Simulation summary

- Na2Ca3B5O8(SO4)2(OH)2Cl in C2/c: DFT-r2SCAN B/G 1.39, longitudinal elastic wave velocity (vl) 6.39 km/s, transverse wave speed cT 3.87 km/s, vm 4.27 km/s, T_Debye 569 K, glass limit of κ_lat 1.6 W/m·K
- AuSnSb2 in Cmmm: r2SCAN+rVV10 (remark: metallic, and in good metals electrons carry most of the heat) B/G 2.89, longitudinal elastic wave velocity (vl) 3.38 km/s, transverse wave speed cT 1.64 km/s, vm 1.85 km/s, T_Debye 187 K, glass limit of κ_lat 0.43 W/m·K
- Ni3O4 in Cmmm: r2SCAN+U B/G 1.86, longitudinal elastic wave velocity (vl) 7.02 km/s, transverse wave speed cT 3.93 km/s, vm 4.37 km/s, T_Debye 606 K, glass limit of κ_lat 1.8 W/m·K
- Ag5Zn6 in Immm: DFT-r2SCAN (remark: metallic, and in good metals electrons carry most of the heat) B/G 3.92, longitudinal elastic wave velocity (vl) 3.81 km/s, transverse wave speed cT 1.66 km/s, vm 1.88 km/s, T_Debye 222 K, glass limit of κ_lat 0.63 W/m·K
- Ag(BF4)F in P4/n: DFT-r2SCAN B/G 2.73, longitudinal elastic wave velocity (vl) 3.65 km/s, transverse wave speed cT 1.81 km/s, vm 2.03 km/s, T_Debye 260 K, glass limit of κ_lat 0.75 W/m·K
- Sr6Se5S in C2/m: r2SCAN+rVV10 B/G 1.51, longitudinal elastic wave velocity (vl) 4.52 km/s, transverse wave speed cT 2.68 km/s, vm 2.97 km/s, T_Debye 285 K, glass limit of κ_lat 0.57 W/m·K
- LiGdPdSn in F-43m: DFT-r2SCAN B/G 1.81, longitudinal elastic wave velocity (vl) 4.24 km/s, transverse wave speed cT 2.39 km/s, vm 2.66 km/s, T_Debye 295 K, glass limit of κ_lat 0.70 W/m·K
- LaYRu4P4 in P4/mmm: DFT-r2SCAN (remark: metallic, and in good metals electrons carry most of the heat) B/G 1.67, longitudinal elastic wave velocity (vl) 5.80 km/s, transverse wave speed cT 3.34 km/s, vm 3.71 km/s, T_Debye 433 K, glass limit of κ_lat 1.1 W/m·K
- CaMn2I6 in P-31m: r2SCAN+U+rVV10 B/G 1.87, longitudinal elastic wave velocity (vl) 2.49 km/s, transverse wave speed cT 1.39 km/s, vm 1.55 km/s, T_Debye 139 K, glass limit of κ_lat 0.27 W/m·K
- Cr2PdPt6 in C2/m: DFT-r2SCAN (remark: metallic, and in good metals electrons carry most of the heat) B/G 2.58, longitudinal elastic wave velocity (vl) 4.46 km/s, transverse wave speed cT 2.25 km/s, vm 2.53 km/s, T_Debye 306 K, glass limit of κ_lat 0.83 W/m·K
- TaRuSb in F-43m: DFT-r2SCAN B/G 2.46, longitudinal elastic wave velocity (vl) 5.07 km/s, transverse wave speed cT 2.60 km/s, vm 2.91 km/s, T_Debye 323 K, glass limit of κ_lat 0.79 W/m·K
- Ti6Co5 in Cmmm: DFT-r2SCAN (remark: metallic, and in good metals electrons carry most of the heat) B/G 2.04, longitudinal elastic wave velocity (vl) 6.11 km/s, transverse wave speed cT 3.33 km/s, vm 3.71 km/s, T_Debye 458 K, glass limit of κ_lat 1.2 W/m·K
- stage-1 RbC8: DFT-r2SCAN (remark: metallic, and in good metals electrons carry most of the heat) B/G 1.43, longitudinal elastic wave velocity (vl) 8.98 km/s, transverse wave speed cT 5.40 km/s, vm 5.97 km/s, T_Debye 750 K, glass limit of κ_lat 2.0 W/m·K; vs experiment: Debye temperature = 361.9 K (calorimetric, low-temperature calorimetry)
- Engel's salt (KMgH9C2O10): DFT-r2SCAN B/G 1.99, longitudinal elastic wave velocity (vl) 5.50 km/s, transverse wave speed cT 3.02 km/s, vm 3.36 km/s, T_Debye 480 K, glass limit of κ_lat 1.5 W/m·K
- RhGaAl2 in Cmcm: DFT-r2SCAN (remark: metallic, and in good metals electrons carry most of the heat) B/G 2.18, longitudinal elastic wave velocity (vl) 5.65 km/s, transverse wave speed cT 3.01 km/s, vm 3.37 km/s, T_Debye 405 K, glass limit of κ_lat 1.1 W/m·K
- defect chalcopyrite HgAl2Se4 in I-4: DFT-r2SCAN B/G 1.82, longitudinal elastic wave velocity (vl) 3.58 km/s, transverse wave speed cT 2.02 km/s, vm 2.24 km/s, T_Debye 225 K, glass limit of κ_lat 0.48 W/m·K
- C5H6N2O4 in P-1: r2SCAN+rVV10 B/G 2.35, longitudinal elastic wave velocity (vl) 4.05 km/s, transverse wave speed cT 2.11 km/s, vm 2.36 km/s, T_Debye 337 K, glass limit of κ_lat 1.1 W/m·K
- PdZn8 in I4/mmm: DFT-r2SCAN (remark: metallic, and in good metals electrons carry most of the heat) B/G 2.99, longitudinal elastic wave velocity (vl) 4.41 km/s, transverse wave speed cT 2.12 km/s, vm 2.38 km/s, T_Debye 295 K, glass limit of κ_lat 0.83 W/m·K
- Nb2Zn3Ga in R-3m: DFT-r2SCAN (remark: metallic, and in good metals electrons carry most of the heat) B/G 1.50, longitudinal elastic wave velocity (vl) 5.96 km/s, transverse wave speed cT 3.54 km/s, vm 3.92 km/s, T_Debye 475 K, glass limit of κ_lat 1.2 W/m·K
- VFe6Si5 in Immm: DFT-r2SCAN (remark: metallic, and in good metals electrons carry most of the heat) B/G 1.61, longitudinal elastic wave velocity (vl) 8.03 km/s, transverse wave speed cT 4.68 km/s, vm 5.19 km/s, T_Debye 707 K, glass limit of κ_lat 2.0 W/m·K
- Mg3Ni3MnO8 in R-3m: r2SCAN+U B/G 1.61, longitudinal elastic wave velocity (vl) 7.89 km/s, transverse wave speed cT 4.60 km/s, vm 5.11 km/s, T_Debye 713 K, glass limit of κ_lat 2.1 W/m·K
- Ag2Cu2TeO6 in C2/m: DFT-r2SCAN B/G 2.25, longitudinal elastic wave velocity (vl) 3.79 km/s, transverse wave speed cT 2.00 km/s, vm 2.24 km/s, T_Debye 279 K, glass limit of κ_lat 0.76 W/m·K
- α-HfF4: DFT-r2SCAN B/G 1.79, longitudinal elastic wave velocity (vl) 5.29 km/s, transverse wave speed cT 2.99 km/s, vm 3.33 km/s, T_Debye 435 K, glass limit of κ_lat 1.2 W/m·K
- La2Ni4InAl in P-3m1: DFT-r2SCAN (remark: metallic, and in good metals electrons carry most of the heat) B/G 2.54, longitudinal elastic wave velocity (vl) 4.17 km/s, transverse wave speed cT 2.12 km/s, vm 2.37 km/s, T_Debye 263 K, glass limit of κ_lat 0.65 W/m·K